MnPSe4 (space group C2/m) | rVV10 | lowest optical phonon at the zone centre (negative if imaginary) 101.4 cm⁻¹
NbPt8 (space group I4/mmm), neutral O interstitial, 27-atom cell | GGA-PBEsol | density of states within about 0.4 eV of the Fermi level 0.765 states/eV per atom
D022 MoNi3 | r²SCAN | lattice constant a 3.544 Å | lattice constant c 7.359 Å | density 9.772 g/cm³ | mean distance to the nearest neighbour 2.506 Å | shortest distance between two atoms 2.506 Å
CaLa6Te8 (space group I4/mmm), neutral calcium-on-lanthanum antisite (CaLa), 30-atom cell | r²SCAN (remark: doubtful) | density of states within about 0.4 eV of the Fermi level 0.427 states/eV per atom
Ba5As2(001) slab (space group C2/c), 12.9 Å film | HSE | work function 2.39 eV
WCo2Ni (space group I4/mmm) | r²SCAN | bulk modulus 293 GPa
V8Ni (space group I4/mmm) | GGA-PBEsol | bulk modulus 204 GPa
YTlSeTe (space group R3m), zirconium incorporated on the yttrium sublattice (ZrY), 1 in 7 | HISS (remark: doubtful) | calculated widest gap near the Fermi level 1.000 eV
Hf2Au2In(100) slab (space group P42/mnm), 11.2 Å film | PET-OMat-S (machine-learned potential) | surface energy 1.56 J/m2
Ta2Si (space group Pnma), neutral tantalum vacancy (VTa) (9-fold site), 24-atom cell | OFR2 | density of states within about 0.4 eV of the Fermi level 0.394 states/eV per atom
SrPd4Si2 (space group P42/mnm), neutral interstitial strontium (Sr_i), 28-atom cell | r²SCAN (remark: doubtful: the cell, or its vacuum, may be too small for this result) | density of states within about 0.4 eV of the Fermi level 0.372 states/eV per atom
cubic Zr3N4 | WC (remark: doubtful: it includes the strain energy of another functional's geometry) | formation energy -1.70 eV/atom
Co4Pd(10-11) slab (space group R-3m), 8.8 Å film | SevenNet-l3i5 (machine-learned potential) | surface energy 1.93 J/m2
V7Mo2(100) slab (space group C2/m), 17.9 Å film | HSE | work function 3.72 eV
TaNb2Mo2W (space group C2/m) | GGA-PBEsol | density of states within about 0.4 eV of the Fermi level 0.698 states/eV per atom | energy of mixing from TaNb2Mo3 and TaNb2W3 in the P2/m structure -1.160 meV/atom
Ca6AuAg(100) slab (space group I4/mmm), 13.0 Å film | r²SCAN | work function 2.85 eV